Calculated properties

reaction Ru(C6H6)(chd)* → Ru(cyclo[CCHCHCHCHCH])(chd)* + H* on Ru(0001) precovered with 10.1 H per nm², 1.59 nm² cell, chd: 1,3-cyclohexadiene | RPBE//rev-vdW-DF2 (remark: the search may have missed a lower arrangement of the layer) | ETS(covered) − ETS(clean), both relative to the gas phase: 0.29 eV
Pca2₁ Hf0.5Zr0.5O2 with 6.25% Y on cation sites, compensated by vacancies on 1.56% of O sites, (111) film at -1% biaxial strain, one quasi-random Hf15Zr15Y2O63 cell | HSE06 on r²SCAN+rVV10 geometries (remark: not checked against measurements) | calculated bandgap (counting any defect levels): 4.89 eV
P substituting for one Pt atom at a depth of 1.0 Å in Si-terminated PtSi(011), axes b < a < c, P relaxes off the site | BEEF-vdW on rescaled rev-vdW-DF2 geometries (remark: the same calculation in rev-vdW-DF2 missed its lab check on pure metals) | formation energy of substitutional P at the Pt site relative to PH3(g) − 3/2 H2(g) and Pt(s): 1.24 eV | seg. energy (ref. like site at depth 4.0 Å, negative favors this site): -1.12 eV
a-Al2O3 with an OH site density of 7.2 sites/nm², reaction O-H* + Ru(EtCp)2 → O-Ru(EtCp)* + EtCpH (Ru(EtCp)2 = bis(ethylcyclopentadienyl)ruthenium) at a full inhibitor layer of (dimethylamino)trimethylsilane (bound by SiMe3(NMe2) + H* → SiC3H9* + C2H7N; 2.7 per nm²), less one molecule per cell,, 1.11 nm² cell | r²SCAN+rVV10 (remark: an unconfirmed saddle; one patch of a glass that a learned potential made; the slab has a lower form) | H–C distance of the forming or breaking bond in the activated complex: 1.25 Å | Ru–O distance of the forming or breaking bond in the activated complex: 2.12 Å | O–H distance of the forming or breaking bond in the activated complex: 1.38 Å | reacting Ru-C distance at the transition state, shortest of 5: 2.22 Å | rTS(Ru–C), longest of 5 reacting contacts: 2.91 Å
dipolar dissociation (DD) channel e⁻ + CFBr2 → Br⁻ + [CFBr]⁺ + e⁻ (gas phase) | B2GP-PLYP-D3(BJ)//ωB97X-D3(BJ) (remark: not checked against measurements) | thermodynamic threshold (T = 0 K): 8.44 eV
amorphous InGaZnO4 of low density (5.53 g/cm³), O atom (neighbours Ga at 1.82 Å (which has 4 O), In at 2.05 Å (5 O), In at 2.25 Å (4 O); 3.21 Å from the defect) at an O vacancy holding one H (charge -1; as H on metal; the missing O was bonded to 2 In and 1 Ga; nearest metals In at 1.9 Å, Ga at 1.9 Å, In at 2.1 Å, Zn at 3.9 Å and Zn at 3.9 Å) | HSE06 on r²SCAN geometries (remark: such values missed their lab check; a learned potential made the glass; metals trap two of the electrons, and in HSE06 such forms are almost never as stable as charge +1) | ¹⁷O quadrupole coupling C_Q (eQV_zz/h): 4.40 MHz | electric field gradient asymmetry parameter: 0.33
polar orthorhombic ZrO2 (No. 29) with 3.12% of the anions replaced by N and 1.56% of the O sites vacant to balance charge, (001) film at -2% biaxial strain, Zr32O61N2 cell | r²SCAN+rVV10 | Bader charge of Zr (average): 2.67 e | Bader charge of O (average): -1.35 e | Bader charge of N (average): -1.68 e
NH2O⁻-induced Si–C bond scission in Si(OH)3–CH3 (low-k OSG cluster model) in aqueous solution, 3 further explicit waters, etchant at 1 mol/L, associative path | PBE0-D3(BJ)/SMD//B3LYP-D4 (remark: this method missed its lab check) | complexation free energy at 25 °C (reactant complex minus separated reactants): -15.2 kJ/mol | relative Gibbs energy of TS1 (Si-O formation, 25 °C, separated reactants taken as zero): 31.4 kJ/mol | Gibbs energy of the addition intermediate at 25 °C measured from the isolated reactants: 26.1 kJ/mol | free energy of the second transition state (Si–C bond breaking and hydrogen transfer) relative to the isolated reactants at 25 °C: 129.0 kJ/mol | ΔG(separated reactants → product complex) at 25 °C: -85.0 kJ/mol
bond-breaking step that turns adsorbed HCO into adsorbed CO plus hydrogen adatom on Al/Sc-terminated Al3Sc(111) | rev-vdW-DF2 | TS C···H distance (bond cleavage): 1.43 Å | absolute value of the transition-state imaginary frequency, frozen slab: 613 cm-1 | net adsorbate charge at the transition state from Bader analysis: -0.90 e | ΔE_ZPE‡ for the forward reaction: -0.15 eV
H_i near the pseudomorphic Si0.5Ge0.5/Si(001) interface, 4.2 Å into the Si0.5Ge0.5 from interface 1, bonded to 2 Si at charge +1, bonded to 1 Si at charge -1 | hybrid DFT (HSE06) (remark: one site in one model; a metastable level; this method missed its lab check; includes rebonding) | mass-weighted displacement ΔQ between charge states 0 and -1: 6.0 amu^½ Å
an adlayer of NO on Ni(111), 0.85 nm² cell | optB88-vdW//rev-vdW-DF2 (remark: not checked against measurements; a forced packing, past saturation) | average E_ads at 16.5 adsorbates/nm², negative for exothermic adsorption: -1.73 eV
amorphous In2O3, In atom (bonded to 5 O; 3.87 Å from the defect) at an O vacancy (charge +2; the missing O was bonded to 4 In; nearest metals In at 2.2 Å, In at 2.5 Å, In at 2.9 Å, In at 3.0 Å and In at 3.6 Å) | DFT (r2SCAN) (remark: not checked against measurements; a learned potential made the glass; without the cell's charged background, about 0.2 eV higher per unit of positive charge; with the core hole its sign may differ) | initial-state contribution to the In 1s binding energy shift from the average over In atoms in the defect-free film: 0.22 eV | In 1s BE shift (initial state only, same atom, defective minus pristine): 0.21 eV
rutile polymorph of TiO2, (001) film at +3% biaxial strain, space group I-4, the ideal rutile cell's axes a ≤ b | r²SCAN+rVV10 (remark: not checked against measurements) | lattice parameter a: 4.721 Å | cell length b: 4.721 Å | c: 2.909 Å | V_cell/Z: 32.42 Å^3
rupture of the Si–N linkage of Si(NH2)2F–NHSiH3 (a molecular model of silicon nitride) by HF and H3O⁺ acting together in water, 3 further explicit waters, etchant at 1 mol/L, its parts already together, an alternative to the lowest path found, associative path | LC-ωPBE-D3(BJ)/SMD//B3LYP-D4 (remark: this method missed its lab check; ωB97M-V's Si-N barriers are far below those from measured etch rates) | ΔG‡ at 25 °C (maximum rise in G from the reactants or any prior minimum): 34.0 kJ/mol
the aqueous cleavage of the Ge-Si bond of Ge(SiH3)(OH)2-SiH3 (a cluster model of SiGe) by water, 3 further explicit waters, in pure water, associative path | r²SCAN-D4/SMD//B3LYP-D4 (remark: this method missed its lab check; ωB97M-V's barriers for Ge and SiGe are far above those from measured etch rates) | ΔG‡ at 25 °C (maximum rise in G from the reactants or any prior minimum): 147.4 kJ/mol | log10 of the Eyring rate constant per bond (s⁻¹) in pure water at 25 °C: -13.0
HCl adsorbed on amorphous SiO2 with 4.1 Si-CH3 per nm², coverage 0.69 per nm², intact | RPA+rSE@PBEsol//r²SCAN+rVV10 (remark: not checked against measurements; one small patch, and a learned potential made the glass) | adsorption energy (negative if bound): -0.33 eV